Simulation summary

r2SCAN+U gives a neutral O-site vacancy in spinel manganese chromite a vacancy-induced change in total magnetic moment of 0.00 μB. RPA, on RPBE's structures gives the (001) facet of TiMo₇ (P4/mmm) (sites: 1) a H adsorption energy (RPA) of -0.76 eV. r²SCAN gives Sc₃MoN₄ (C2/m) a K0 of 230 GPa. r²SCAN predicts that CaPtAl₆ (P4/mmm) has a r²SCAN ΔE_ads(O) of -2.188 eV. r2SCAN+rVV10 gives ZrSnTe3 (Pnma) an average volume per atom of 33.0 Å³/atom. r²SCAN gives NaTbSe2 (R-3m) an average volume per atom of 25.7 Å³/atom. r²SCAN gives Zr₂₇VTe₂₆ (P6̄m2) an elastic shear modulus of 55 GPa and a modulus of elasticity of 138 GPa. r²SCAN gives RhPt2 (I4/mmm) a mass per unit volume of 18.28 g/cm3, a formation energy with respect to competing phases of -4 meV/atom, a cohesive energy of the solid of 5.63 eV per atom and a DOS at the Fermi level of 1.03 per eV per atom. r2SCAN with independent particles and HSE06's gap gives zircon-type yttrium orthovanadate (gap: HSE06, wavelength: 589, thickness: 500) a spread of the absorption onset energy E_onset between polarisations of 0.07 eV, an optical absorption coefficient α at 589 nm of 0.00 per μm, a theoretical maximum solar cell efficiency for a film 500 nm thick of 0.0 %, an electronic contribution to the relative permittivity at the independent-particle level of 4.10 and an Abbe number of 28.4. r²SCAN gives Ni₆Zn₅Al (C2/m) a mass per unit volume of 8.43 g/cm3, a formation energy with respect to competing phases of 1 meV/atom, a cohesive energy of the solid of 3.56 eV per atom and a DOS at the Fermi level of 0.30 per eV per atom. r²SCAN predicts that Nb₂PdIn (Pmma) has a net magnetic moment μ of 0.00 μB per atom. r2SCAN+rVV10 predicts that bismuth triazide (P1̄) has a mass per unit volume of 4.14 g/cm3, a formation energy with respect to competing phases of 567 meV/atom and a cohesive energy of the solid of 4.05 eV per atom. r²SCAN gives a neutral O vacancy in Nb4O5 (Cmmm) (O-rich) a formation energy of 6.04 eV. r2SCAN+rVV10 gives ZnBiSb (C2/m) a mass per unit volume of 7.43 g/cm3, a formation energy with respect to competing phases of 212 meV/atom, a cohesive energy of the solid of 2.17 eV per atom and a DOS at the Fermi level of 0.15 per eV per atom. r²SCAN gives Zr₃C₂H (P3̄m1) an average volume per atom of 13.0 Å³/atom. r2SCAN+rVV10 predicts that Ni2TiSn (Fm-3m) has a theoretical bandgap of 0.00 eV. Experiment gives Ni2TiSn (Fm-3m) a band gap of 0 eV (Heusler, a metal, no gap). r2SCAN+rVV10 gives the (100) surface of CdCl2 (I-42d) a specific surface energy of 0.17 J/m2. HSE predicts that Bi₄HgSe₇ (P3̄m1) has a theoretical minimum direct band gap of 0.75 eV and a theoretical SOC-corrected band gap of 0.20 eV. r²SCAN gives the (102) surface of Pt2Cu (Pnma) a r²SCAN ΔE_ads(H) of -0.67 eV, a ΔE_ads(OOH) at the r²SCAN level of 3.316 eV and a difference in adsorption energy (H minus OOH) at the r2SCAN level of -3.99 eV. r²SCAN gives the (311) facet of Gd₂HgS₄ (Fd3̄m) a specific surface energy of 0.62 J/m2. r2SCAN+rVV10 gives Rb₃NbTe₂Se₂ (Pnma) a ΔEf of -1.17 eV per atom. r²SCAN gives M'-type lutetium tantalate a ΔEf of -3.52 eV per atom. r²SCAN predicts that Dy₃Ni₃Ga₈ (Immm) has an average volume per atom of 16.8 Å³/atom. r2SCAN+rVV10 predicts that La₄Pd₃Sn (Pmm2) has a ΔEf of -0.81 eV per atom.